When the aqueous cleavage of the Si-O bond of SiF3-OZr(OH)3 (a cluster model of a silicate of Zr) by H3PO4 (3 further explicit waters, etchant at 1 mol/L, associative path) is calculated with ωB97M-V/C-PCM//B3LYP-D4 (remark: this method missed its lab check; no saddle was found, so a constrained structure stands in for it; includes the metal's uptake of water; the metal may hold too few waters; forms with a further bridge, which can be much lower, were left out), the Gibbs energy of the third transition state relative to the separated reactants (Si-O breaks, 25 °C) is -17.3 kJ/mol.

When a complex of strontium substituting for lanthanum and strontium substituting for lanthanum (Sr_La–Sr_La) in rhombohedral LaAlO₃ (defect charge of 0) is calculated with DFT-r2SCAN (remark: such values missed their lab check), the initial-state O 1s binding-energy shift from the perfect crystal (mean over 2 atoms 3.3 Å from the defect's centre, the lower in value of 2 sorts there) is -0.14 eV, the initial-state O 1s binding-energy shift from the perfect crystal (one atom 3.3 Å from the defect's centre, the higher in value of 2 sorts there) is -0.05 eV, the initial-state O 1s binding-energy shift from the perfect crystal (mean over 2 atoms 4.2 Å from the defect's centre, the 3rd highest in value of 3 sorts there) is -0.18 eV, the initial-state O 1s binding-energy shift from the perfect crystal (one atom 4.2 Å from the defect's centre, the 2nd highest in value of 3 sorts there) is -0.08 eV, the initial-state O 1s binding-energy shift from the perfect crystal (one atom 4.2 Å from the defect's centre, the highest in value of 3 sorts there) is 0.12 eV and the initial-state O 1s binding-energy shift from the perfect crystal (one atom 4.3 Å from the defect's centre) is -0.09 eV.

When the reaction Mg-O + NH3 → Mg-NH2 + H-O of one molecule with one Mg-O bond in MgSiO₃ (amorphous) (a single bond of length 1.97 Å selected for low TS energy, target Mg bound to 4 O, departing O bound to 1 Si plus 2 Mg at 91° and 141° from the bond) is calculated with r2SCAN on r2SCAN+rVV10 geometries (remark: not checked against measurements; a learned potential made the glass; other bonds change too; the search is unsure in glasses with a metal), the energy of the molecule beside the bond before it reacts (relative to the free gas and the empty glass) is -0.70 eV.

When the reaction O-H* + TiCl4 → O-TiCl3* + HCl (first ligand exchange) on hydroxylated MgO(111) with 13.1 bridging OH per nm² (surface supercell of 0.91 nm²) is calculated with r2SCAN+rVV10, the zero-point correction to the adsorption energy before reaction is 0.05 eV and the zero-point correction to the reaction energy (from the separated reactants to the separated products) is -0.10 eV.

We ran DD-PBE0 on HSE06 geometries on a complex of carbon substituting for oxygen and carbon substituting for oxygen (C_O–C_O) in m-ZrO₂ (-1 charge state, spin-1/2, at O sites with 4 and 3 Zr neighbors at average distances of 2.21 and 2.09 Å respectively, near-C1 symmetry) (remark: this charge is never the stable one) and found that its net spin on all the C atoms is 0.54 electrons, its net spin on all the O atoms is 0.16 electrons and its net spin on all the Zr atoms is 0.29 electrons.

When the reaction Ru(PhEt)* + O* → Ru* + cyclo[C(CH2CH3)CH(O)CHCHCHCH]* on Ru(10-15) (PhEt: ethylbenzene) is calculated with harmonic transition-state theory on r2SCAN+rVV10//rev-vdW-DF2 (remark: the same calculation in rev-vdW-DF2 missed its lab check on barriers; an adsorbate's ring lies on the surface, and has nearly left its metal; the barrier may be too low, as DFT didn't follow the whole path; a much lower path may exist; only an estimate, as no saddle converged), the log10 of the forward rate constant in s⁻¹ (200 °C, per site at unit coverages) is -22.5, the log10 of the forward rate constant in s⁻¹ (300 °C, per site at unit coverages) is -16.1 and the log10 of the forward rate constant in s⁻¹ (400 °C, per site at unit coverages) is -11.6.

When Ni on Ga's site in zinc-blende GaP in F-43m (net spin 2 μB at charge -1 and 1 μB at charge -2) is calculated with DD-r2SCAN (remark: such values missed their lab check), the relaxation energy (charge -1, from the geometry of charge -2) is 0.18 eV, the Huang Rhys factor (charge -1, from the geometry of charge -2) is 8.7, the effective phonon energy (charge -1, along the -1/-2 configuration coordinate) is 19 meV, the relaxation energy (charge -2, from the geometry of charge -1) is 0.17 eV, the Huang Rhys factor (charge -2, from the geometry of charge -1) is 8.3 and the effective phonon energy (charge -2, along the -1/-2 configuration coordinate) is 18 meV.

We ran rev-vdW-DF2 on C₂H₂* → 2 CH* on Al-terminated NiAl(100) and found that its C-C distance in the transition state (breaking bond) is 2.55 Å, its magnitude of the transition state's imaginary frequency (rigid slab) is 320 cm-1, its net Bader charge on the adsorbate in the transition state is -3.01 e and its zero-point correction to the forward barrier is -0.09 eV.

When Ni₃Si in Pm3̄m, #221 (L1_2 structure, uniaxial tension along [100], all other stress components relaxed) is calculated with DFT-r2SCAN (remark: run without spin, though a magnetic state lies lower at the highest stress; past the first instability in r2SCAN), the stiffness of the softest long-wavelength acoustic wave (at 5% tensile strain) is 63.7 GPa, the stiffness of the softest long-wavelength acoustic wave (at 7.5% tensile strain) is 49.4 GPa, the stiffness of the softest long-wavelength acoustic wave (at 10% tensile strain) is 32.3 GPa, the stiffness of the softest long-wavelength acoustic wave (at 15% tensile strain) is -2.8 GPa and the stiffness of the softest long-wavelength acoustic wave (at 25% tensile strain) is -30.3 GPa.

When an ordered monolayer of the phosphonic acid C6H7O3P (R-PO(OH)2 → RPO3H* + ½ H2, R = phenyl) on bare Nb(110) substrate is calculated with optB88-vdW on rev-vdW-DF2 geometries (remark: this kind of calculation missed its lab check; at one density or more, a packing that reacted further is lower, so the layer may not last; at one density or more, a ring has leant over, and binds through its carbons; at one density or more, a proton has passed between the heads, so the equation gives their average form), the packing density with the lowest energy per molecule (out of 3.72, 4.34 and 5.21) is 3.72 molecules/nm².

When a Ga atom (bonded to 5 O at 1.88 to 1.95 Å) in amorphous In-Ga oxide (In:Ga = 1:5) (defect-free, quenched sample 4) is calculated with r2SCAN with semicore states (remark: such values missed their lab check; a learned potential made the glass), the quadrupole coupling C_Q of ⁷¹Ga is -7.9 MHz.

We ran ωB97M-V/C-PCM//B3LYP-D4 on scission of the boron–oxygen bond of BF₂-OSi(OH)₃, a cluster model of borosilicate glass, by HF₂⁻ accompanied by NH₄⁺ in water (microsolvated by 3 additional H2O, c(preassociated etchant) = 1 mol/L, associative path) (remark: this method missed its lab check) and found that its Gibbs energy of the reactant complex relative to the separated reactants (25 °C) is 6.3 kJ/mol, its Gibbs energy of the first intermediate relative to the separated reactants (adduct, 25 °C) is -58.6 kJ/mol, its Gibbs energy of the second transition state relative to the separated reactants (H transfer, 25 °C) is 7.8 kJ/mol, its Gibbs energy of the second intermediate relative to the separated reactants (adduct, 25 °C) is -18.1 kJ/mol and its Gibbs energy of the product complex relative to the separated reactants (25 °C) is -75.2 kJ/mol.

When gaseous SiF4(NHMe2) (name: (dimethylamine)tetrafluorosilicon) is calculated with G0W0@ωB97X-D3(BJ)//ωB97X-D3(BJ) (remark: not checked against measurements), the binding energy of occupied level 15 (counted from the highest, with levels of like energy grouped) is 22.6 eV, the binding energy of occupied level 16 (counted from the highest, with levels of like energy grouped) is 24.3 eV, the binding energy of occupied level 17 (counted from the highest, with levels of like energy grouped) is 30.2 eV, the binding energy of occupied level 18 (counted from the highest, with levels of like energy grouped) is 36.0 eV and the binding energy of occupied level 19 (counted from the highest, with levels of like energy grouped) is 37.3 eV.

We ran r2SCAN molecular dynamics on the recoil ejection of F from the surface of F-modified Si(100) (16.9 F atoms/nm² added to the clean p(2×2) buckled-dimer surface) (4.419 eV F recoil perpendicular to and away from the surface, outermost site, 1 F–Si surface bond, cell area 1.18 nm², 0 K, one run) (remark: may be off, as the trajectory didn't conserve energy well) and found that its angle of its flight from the normal (as the F3Si comes clear) is 28 degrees, its kinetic energy of its lateral motion (as the F3Si comes clear) is 0.09 eV, its kinetic energy of its rotation and vibration (as the F3Si comes clear) is 0.74 eV, its kinetic energy of the slab (as the F3Si comes clear) is 0.37 eV and its largest displacement in the slab (as the F3Si comes clear) is 0.99 Å.

When the reaction CH₃* → CH₂* + H* on Al/Ir-terminated IrAl(110) with 7.8 CH₃ per nm² preadsorbed (A = 1.02 nm²) is calculated with r2SCAN+rVV10//rev-vdW-DF2 (remark: the same calculation in rev-vdW-DF2 missed its lab check on clean surfaces' barriers), the activation barrier from the adsorbed reactant is 0.65 eV, the reverse activation barrier from the separately adsorbed products is 1.18 eV and the energy of the transition state less that on the clean surface, both relative to the gas is 1.17 eV.

We ran LAK on r2SCAN geometries on the O atom (of those within 4 Å) whose 1s level changes most at an O vacancy holding one H (charge -1; with two electrons trapped on metals) in amorphous In-Ga-Zn oxide (In:Ga:Zn = 2:3:1) (remark: such values missed their lab check; a learned potential made the glass; some sites may ionize in a larger cell; some sites aren't minima in HSE06; some sites include a lasting rearrangement of the glass; most sites are probably less stable than at charge +1) and found that its size of the quadrupole coupling C_Q of ¹⁷O (mean over the 6 sites where it's bonded to 2 In, 1 Ga and 1 Zn) is 2.53 MHz, its size of the quadrupole coupling C_Q of ¹⁷O (mean over the 3 sites where it's bonded to 1 In and 2 Ga) is 5.27 MHz and its size of the quadrupole coupling C_Q of ¹⁷O (mean over the 3 sites where it's bonded to 1 In, 1 Ga and 1 Zn) is 3.70 MHz.